Calculated properties

With ωB97M-V//ωB97X-D3(BJ), we obtain for the gas-phase electron-impact dissociative ionization e + CH2ClBr → CH2Br⁺ + Cl + 2e a thermochemical threshold energy at 0 K of 11.96 eV.
Calculations on the N_O defect in polar orthorhombic zirconium oxide (4a Wyckoff site, 3 Zr + 1 O neighbours at a mean 2.23 Å, growth conditions most favourable to the defect, Δμ_N = -1.03 eV, Δμ_O = -4.11 eV) with r2SCAN with HSE06 band edges (remark: not checked against measurements) yield a formation energy with Fermi level at valence band top (charge +4) of -3.77 eV, a formation energy with Fermi level at valence band top (charge +3) of -2.76 eV, a formation energy with Fermi level at valence band top (charge +2) of -1.24 eV, a formation energy with Fermi level at valence band top (charge +1) of 0.54 eV, a formation energy with Fermi level at valence band top (charge 0) of 2.21 eV and a formation energy with Fermi level at valence band top (charge -1) of 4.41 eV.
Calculations on an O atom (bonded to 1 In, 1 Ga and 1 Zn; 2.29 Å from the defect) at interstitial H (charge -1; as a hydroxyl; nearest metals Zn at 2.4 Å, In at 2.7 Å, Zn at 2.8 Å, In at 2.9 Å and In at 2.9 Å) in amorphous InGaZnO4 of low density (5.24 g/cm³) with LAK on r2SCAN geometries (remark: such values missed their lab check; a learned potential made the glass; it may ionize in a larger cell; metals trap two of the electrons, and in HSE06 such forms are almost never as stable as charge +1) yield a quadrupole coupling C_Q of ¹⁷O of 4.94 MHz.
With ωB97M-V//r2SCAN+rVV10, we obtain for aniline adsorbed on α-quartz SiO2(0001) with 9.7 geminal silanols per nm² (adsorbed as the whole molecule, 0.70 per square nanometre) (remark: the same calculation in r2SCAN+rVV10 missed its lab check) an adsorption energy (negative if bound) of -0.64 eV.
Calculations on the Ta_i defect in c-elemental silicon (most stable configuration of each charge state) with hybrid DFT (HSE06) yield an isotropic principal value of the elastic dipole (positive if it expands the crystal) (charge -1, Fermi level at the valence band top) of 2.3 eV.
Calculations on a surface O atom (bonded to Hf, and to Hf of the adsorbate; accepting an H bond from O; level with the adsorbate-free surface's top heavy atom) beside the adsorbed product of the step O-Hf(NEtMe)3* + O3 → O-Hf(NEtMe)2(NMeCHMe-OOOH)* (earlier: Hf(NEtMe)4 binds at O-H and loses NEtMe as HNEtMe) on hydroxylated monoclinic HfO2(-111) surface (2.3 terminal OH/nm², 2.3 bridging OH/nm²) (adsorbed at a surface density of 0.76 × 10¹⁴ per cm²) with r2SCAN on r2SCAN+rVV10 geometries (remark: the product may have lower forms) yield a Bader charge of O (ground state) of -1.23 e and a Bader charge of O (with the core hole, counting its charge) of -0.75 e.
With r2SCAN+rVV10, we obtain for SiH2I2 over fluorinated β-Ga2O3(010) bearing F at 2.9 nm⁻² in terminal and 8.7 nm⁻² in bridging sites (coverage 0.73 per nm², reacted: split into SiH2FI (with F from the surface, on Ga) and I (on Ga), 1 I-Si bond opened) (remark: not checked against measurements; the surface is metastable, as it has a lower form; other products may be lower) a reactive adsorption energy from the gas (negative if exothermic) of -1.98 eV.
With r2SCAN+rVV10, we obtain for a Ga atom (bonded to 3 C, and to Si and Ti of the surface) of intact adsorbed GaEt3 on bare, unpassivated (001) surface of the C54 polymorph of TiSi2 (adsorbed at a surface density of 0.64 × 10¹⁴ per cm²) (remark: the thin slab distorts; the surface is metastable, as it has a lower form; at best metastable, as a reacted form is lower) a shortest bond length Ga-C of 2.01 Å, a longest bond length Ga-C of 2.09 Å, a bond length Ga-Si (to the surface) of 2.50 Å, a bond length Ga-Ti (to the surface) of 2.92 Å and a height above the adsorbate-free surface's top heavy atom of 2.4 Å.